Calculated properties

At the r²SCAN level, cubic Hf-Os compound HfOs [Pm-3m, no. 221] shows a density of 17.93 g/cm³, an energy above competing phases of -236 meV/atom, a cohesive energy of 8.01 eV/atom and a states at Fermi level of 0.13 per eV per atom.
According to a learned potential, on a structure that the potential relaxed and DFT didn't, orthorhombic hafnium osmium silicide (HfOsSi) [Pnma, no. 62] has a volume by a learned potential, on a structure that it relaxed and DFT didn't of 15.75 Å³ per atom, a formation energy by a learned potential, on a structure that it relaxed and DFT didn't of -0.863 eV per atom and an energy above rivals by a learned potential, on a structure that it relaxed and DFT didn't of 9 meV per atom.
At the r2SCAN+rVV10 level, Cu3TiTe4 [P-43m] shows a magnetic moment of 0.00 μB/atom.
According to Boltzmann equation in PET-MAD, on a structure that the potential relaxed and DFT didn't, tetragonal rubidium lithium titanium telluride (Rb2Li2TiTe4) [P42/mcm, no. 132] (temperature: 300) has a mean lattice thermal conductivity at 300 K by the Boltzmann equation in a learned potential of 0.34 W/(m K), a lattice thermal conductivity in its best direction at 300 K by the Boltzmann equation in a learned potential of 0.38 W/(m K), a lattice thermal conductivity in its worst direction at 300 K by the Boltzmann equation in a learned potential of 0.26 W/(m K), a ratio of the best direction's lattice thermal conductivity to the worst's at 300 K by the Boltzmann equation in a learned potential of 1.48, a mean lattice thermal conductivity with one isotope of each element at 300 K by the Boltzmann equation in a learned potential of 0.35 W/(m K) and a mean width of the phonons, as a share of their frequency, at 300 K by the Boltzmann equation in a learned potential of 5.3 %.
According to GGA-PBEsol, ZrNi2Si2 [I4/mmm] has a density of 6.56 g/cm³ and a states at Fermi level of 0.54 per eV per atom.
At the r2SCAN+rVV10 level, orthorhombic CsSnIBr2 [Pmc21, no. 26] shows an energy above competing phases of 7 meV/atom.
At the r2SCAN, from the Fermi surface level, orthorhombic yttrium iridium boride (YIrB2) [Pnma, no. 62] shows a mean plasma frequency of 1.27 eV.
According to anisotropic Eliashberg theory in PBEsol, LiMgPtSi [F-43m] has a superconducting temperature by anisotropic Eliashberg theory of 1.1 K.
According to HSE, orthorhombic cesium telluride (Cs2Te3) [Cmc21, no. 36] has a theoretical least direct gap of 1.31 eV and a theoretical band gap with spin-orbit coupling of 1.15 eV.
According to r²SCAN, SrMgSnS4 [I-4] has a density of 3.28 g/cm³ and an energy above competing phases of 44 meV/atom.
At the r2SCAN+rVV10 level, Na3Sn2Cl7 [P1] (remark: without LO-TO splitting) shows a highest zone-center phonon of 237 cm-1.
At the GGA-PBEsol level, rhombohedral sodium hafnium nitride (NaHf3N4) [R-3m, no. 166] shows a phonon-limited resistivity at 300 K along the best direction of 78.30 μΩ cm, a ratio of the highest to the lowest resistivity by direction of 18.38, a phonon-limited resistivity at 77 K by Ziman's formula of 18.18 μΩ cm, a rise of the phonon-limited resistivity with temperature at 300 K of 0.39 % per K, a Drude lifetime of the electrons at 300 K of 3.8 fs and a plasma energy in PBEsol of 3.34 eV.
According to HSE, rhombohedral calcium hexafluorotitanate [R-3, no. 148] has a theoretical least direct gap of 7.15 eV.
According to r²SCAN, orthorhombic sodium cadmium oxide (Na4CdO3) [Imm2, no. 44] has a volume of 15.0 Å³/atom.
According to r²SCAN, tetragonal KCO [I4/mmm, no. 139] (remark: without LO-TO splitting) has a highest zone-center phonon of 2289 cm-1.
According to r2SCAN+rVV10, hexagonal Sr2Pd2GeP [P-6m2, no. 187] has a formation energy of -0.92 eV/atom.